HSE06 on r2SCAN geometries predicts that an O atom (bonded to 2 In and 2 Zn; 3.99 Å from the defect) at an O vacancy holding one H (charge -1; as H on metal; the missing O was bonded to 1 In, 1 Ga and 1 Zn; nearest metals In at 1.5 Å, Ga at 1.6 Å, Ga at 2.6 Å, Ga at 3.5 Å and Ga at 3.6 Å) in InGaZnO4 (amorphous) (remark: such values missed their lab check; a learned potential made the glass; the structure isn't a minimum in HSE06; metals trap two of the electrons, and in HSE06 such forms are almost never as stable as charge +1) has a nuclear quadrupole coupling constant C_Q of ¹⁷O of 2.21 MHz.